Calculated properties

HfSiC2 [P63mc, #186] (+1.5% biaxial strain in the (0001) plane) was studied in PET-OMAD-S (machine-learned potential), where its energy relative to the unstrained cell equals 5.496 meV/atom and its mean in-plane stress, positive in tension equals 4.396 GPa. Al2InGaO6 [P-3m1, #164] (+0.8% biaxial strain in the (0001) plane) was studied in MACE-MPA-0 (machine-learned potential), where its energy relative to the unstrained cell equals 1.503 meV/atom and its mean in-plane stress, positive in tension equals 2.786 GPa. Ca2SiCO6 [R32, #155] (+1.2% biaxial strain in the (0001) plane) was studied in SevenNet-l3i5 (machine-learned potential), where its energy relative to the unstrained cell equals 1.795 meV/atom and its mean in-plane stress, positive in tension equals 1.755 GPa. Within PET-OMAD-S (machine-learned potential), Ti2Ru4RhAl3 [P4mm, #99] (-1.5% biaxial strain in the (110) plane) is found to have an energy relative to the unstrained cell of 7.666 meV/atom and a mean in-plane stress, positive in tension of -6.286 GPa. Within r2SCAN meta-GGA, Ru3RhCo2Al6 [Cmmm] (+1.6% biaxial strain in the (001) plane) (remark: doubtful) is found to have an energy relative to the unstrained cell of 8.182 meV/atom. Within GGA-PBEsol, MnFe3Ni4 [P2/m, #10] (+1.5% biaxial strain in the (001) plane, other dimensions held) (remark: doubtful) is found to have an energy relative to the unstrained cell of 6.518 meV/atom. Within r2SCAN meta-GGA, Hf3Ti5N8 [P2/m, #10] (+3% biaxial strain in the (001) plane) (remark: doubtful) is found to have an energy relative to the unstrained cell of 29.06 meV/atom. rock salt KF (+1.5% uniaxial strain along [111]) was studied in DFT-LDA, where its energy relative to the unstrained cell equals 0.155 meV/atom and its uniaxial stress, positive in tension equals 0.577 GPa. Within PET-OMat-S (machine-learned potential), a sheet of As4S3Se3 (-1% biaxial strain in its plane) is found to have an energy relative to the unstrained cell of 0.871 meV/atom and a mean in-plane stress, positive in tension of -0.404 N/m. Within r2SCAN meta-GGA, Na3AlP2 [C2/c] (-4.5% biaxial strain in the (001) plane, other dimensions held) (remark: doubtful) is found to have an energy relative to the unstrained cell of 21.83 meV/atom. Within GGA-PBE, Ti2Pt2SiGe [P-4m2, #115] (-3.6% uniaxial strain along [100], other dimensions held) is found to have an energy relative to the unstrained cell of 19.46 meV/atom and a uniaxial stress, positive in tension of -10.04 GPa. Within r2SCAN meta-GGA, Na8InHg3Pb4 [P-6m2, #187] (-1.5% biaxial strain in the (0001) plane) (remark: doubtful: it includes the strain energy of another functional's geometry) is found to have an energy relative to the unstrained cell of -3.926 meV/atom. Within PET-MAD-S 1.6 (machine-learned potential), Rb3Ca2Cl7 [I4/mmm, #139] (+1% biaxial strain in the (110) plane) is found to have an energy relative to the unstrained cell of 0.677 meV/atom and a mean in-plane stress, positive in tension of 0.338 GPa. W4Mo3 [Fmm2, #42] (-0.5% biaxial strain in the (001) plane) was studied in EAM (force field), where its energy relative to the unstrained cell equals 1.296 meV/atom and its mean in-plane stress, positive in tension equals -2.653 GPa. Within GGA-PBEsol, MgGa2S2Se2 [C2] (+2.25% biaxial strain in the (001) plane, other dimensions held) (remark: doubtful) is found to have an energy relative to the unstrained cell of 6.316 meV/atom. Within PET-MAD-S 1.6 (machine-learned potential), a sheet of SnPtSe4 (-2% biaxial strain in its plane) is found to have an energy relative to the unstrained cell of 9.244 meV/atom and a mean in-plane stress, positive in tension of -1.831 N/m. Within GFN1-xTB (tight binding), Ga3AlN4 [Cm] (+1% biaxial strain in the (100) plane) is found to have an energy relative to the unstrained cell of 1.684 meV/atom and a mean in-plane stress, positive in tension of 2.066 GPa. monoclinic ZrO2 (+0.75% biaxial strain in the (001) plane) was studied in SevenNet-l3i5 (machine-learned potential), where its energy relative to the unstrained cell equals 1.509 meV/atom and its mean in-plane stress, positive in tension equals 2.621 GPa. WSSe [P-3m1, #164] (-2.4% uniaxial strain along [1-100]) was studied in GFN1-xTB (tight binding), where its energy relative to the unstrained cell equals 6.468 meV/atom and its uniaxial stress, positive in tension equals -4.934 GPa. Within GGA-PBEsol, MgTiGeO5 [Amm2, #38] (-1.2% biaxial strain in the (010) plane) is found to have an energy relative to the unstrained cell of 2.663 meV/atom and a mean in-plane stress, positive in tension of -3.256 GPa. Within GGA-PBE, Sr4In2PN [Amm2, #38] (-2% uniaxial strain along [100]) is found to have an energy relative to the unstrained cell of 2.093 meV/atom and a uniaxial stress, positive in tension of -1.059 GPa. Within rigid-ion Morse (force field), Ba3TiO5 [I4/mcm, #140] (-0.5% biaxial strain in the (110) plane) is found to have an energy relative to the unstrained cell of 0.323 meV/atom and a mean in-plane stress, positive in tension of -0.583 GPa. Within PET-OMAD-S (machine-learned potential), GaAl2Sb2As [P3m1, #156] (+2% biaxial strain in the (10-10) plane) is found to have an energy relative to the unstrained cell of 6.847 meV/atom and a mean in-plane stress, positive in tension of 2.031 GPa. Within GGA-PBEsol, vacancy-ordered double perovskite Rb2SnBr6 (-0.75% biaxial strain in the (001) plane) is found to have an energy relative to the unstrained cell of 0.268 meV/atom and a mean in-plane stress, positive in tension of -0.148 GPa.